We ran SCAN0 on K<sub>3</sub>La<sub>3</sub>S<sub>3</sub>SeTe<sub>2</sub> [Cm, #8] (remark: doubtful: it includes the strain energy of another functional's geometry) and found that its ΔH<sub>mix</sub> relative to KLaSSe (R3m) and KLaSTe (R3m) is 3.970 meV atom⁻¹.